Simulation summary

Ne in Im3̄m, cubic, +2% biaxial strain in the (001) plane / GLLB-SC (remark: doubtful) / hole mass (harmonic mean over directions) 7.850 m_e
Y₄ZnPdAu₂Al₈ in Cm, monoclinic, +3% uniaxial strain along [001] / DFT-PBEsol / volume 19.0 Å³ per atom
Mg3WNi12 in P4/mmm / SevenNet-l3i5 (machine-learned potential) / bulk modulus 157 GPa
Sb₂Ga₂S₅Se in C2, monoclinic / DFT-PBEsol / electron effective mass 0.45 electron masses